## W₉C [P1]
DFT (r2SCAN) results
formation energy from the elements: 0.0 eV/atom

## vanadium dioxyfluoride [C2]
DFT (r2SCAN) results
V/N: 12 Å³/atom

## Fe₂PdS₄ [R3̄m]
r2SCAN+rVV10 results
remark: the magnetic order is undecided
maximum atomic magnetic moment μ_max: 1.65 μB
saturation magnetic polarisation J_s: 0.40 T
absolute value of the spin polarization at E_F: 66 %
energetic preference for ferromagnetism over the lowest-lying alternative ordering: 3 meV per magnetic atom

## ZnFeCrO₄ spinel [Imma]
r2SCAN+U results
formation energy from the elements: -2.0 eV/atom

## Co₆Ni₆H₅ [P3̄m1]
DFT (r2SCAN) results
mass density: 8.59 g cm⁻³
decomposition energy ΔE_d (compound minus competing phases): 34 meV per atom
energy of cohesion: 3.98 eV/atom
DOS(E_F): 0.47 per eV per atom

## Ge₄Mo₂O₉ [Pbam]
r2SCAN+U results
maximum atomic magnetic moment μ_max: 1.65 μB
saturation magnetic polarisation J_s: 0.00 T
energetic preference for ferromagnetism over the lowest-lying alternative ordering: -467.3 meV per magnetic atom

## dolomite (calcium magnesium carbonate)
diffusion Monte Carlo on cohesion (with LDA's fixed nodes, against r2SCAN) results
DMC correction to the cohesive energy: -0.05 eV/atom

## Sr₂CoPdAs₂ [P6̄m2]
DFT-PBEsol results
V/N: 22 Å³/atom

## LiBe₄In₄Al₅Si₆N₂₀ [Pc]
hybrid DFT (HSE06) results
calculated energy band gap: 4.5 eV

## BaIrTe₃ [Pc]
DFT (r2SCAN) results
net spin moment: 0.0 μB per atom

## Co₂Sn₂Ge [P6/mmm], without spin polarization
DFT (r2SCAN) results
formation energy from the elements: 0.0 eV/atom

## CuMn₂O₃ [P1̄]
r2SCAN+U results
B_0: 131 GPa